{"formula": "trigonal Li4AgBr5", "sg": "No. 156", "xc": "r2SCAN+rVV10", "average atomic basin volume of lithium from Bader analysis [Å^3]": 3.8, "average atomic basin volume of silver from Bader analysis [Å^3]": 24.2, "average atomic basin volume of bromine from Bader analysis [Å^3]": 42.8}
{"formula": "triclinic C9H19O5P", "sg": "No. 2", "xc": "r2SCAN+rVV10", "average atomic basin volume of carbon from Bader analysis [Å^3]": 7.9, "average atomic basin volume of hydrogen from Bader analysis [Å^3]": 5.0, "average atomic basin volume of phosphorus from Bader analysis [Å^3]": 5.0, "average atomic basin volume of oxygen from Bader analysis [Å^3]": 16.8}
{"formula": "orthorhombic Sr2SnN2", "sg": "No. 64", "xc": "DFT (r2SCAN)", "average atomic basin volume of strontium from Bader analysis [Å^3]": 18.2, "average atomic basin volume of tin from Bader analysis [Å^3]": 25.8, "average atomic basin volume of nitrogen from Bader analysis [Å^3]": 19.3}
{"formula": "orthorhombic LiBa2AlGe2", "sg": "No. 72", "xc": "DFT (r2SCAN)", "average atomic basin volume of lithium from Bader analysis [Å^3]": 3.9, "average atomic basin volume of barium from Bader analysis [Å^3]": 31.1, "average atomic basin volume of aluminum from Bader analysis [Å^3]": 11.9, "average atomic basin volume of germanium from Bader analysis [Å^3]": 42.2}